DFT results

[DFT (LDA)] Sc2FeZn4Ge2 (I4/mmm), spins ferromagnetic (remark: doubtful: it includes the strain energy of another functional's geometry): formation energy from the elements = -0.3 eV atom⁻¹
[DFT-r2SCAN] LaHgGa (P63/mmc): formation energy from the elements = -0.6 eV atom⁻¹
[DFT (LDA)] MoCo (Pnma) (remark: doubtful: it includes the strain energy of another functional's geometry): formation energy from the elements = 0.1 eV atom⁻¹
[DFT-r2SCAN] Ti6Al2C (Fm-3m) (remark: doubtful: it includes the strain energy of another functional's geometry): formation energy from the elements = -0.5 eV atom⁻¹
[PET-OMAD-S (machine-learned potential)] Cu2TiS3 (Cc): formation energy from the elements = -0.8 eV atom⁻¹
[BLYP] VMoPd8 (P4/m) (remark: doubtful: it includes the strain energy of another functional's geometry): formation energy from the elements = -0.1 eV atom⁻¹
[RPA@r2SCAN] ScAsRu2O6 (C2/m): formation energy from the elements = -1.1 eV atom⁻¹
[DFT-PBEsol] LuRu2GaC (Cmcm): formation energy from the elements = -0.4 eV atom⁻¹
[DFT-PBEsol] YIn2Hf3C5N (P1): formation energy from the elements = -0.2 eV atom⁻¹
[rVV10] Ca2LaAg2In7 (R-3m) (remark: doubtful: it includes the strain energy of another functional's geometry): formation energy from the elements = -0.3 eV atom⁻¹
[MACE-MPA-0 (machine-learned potential)] MgCdSn4O6 (Pm): formation energy from the elements = -1.5 eV atom⁻¹
[RPA@r2SCAN] Ti4MoAl3 (P4/mmm): formation energy from the elements = -0.3 eV atom⁻¹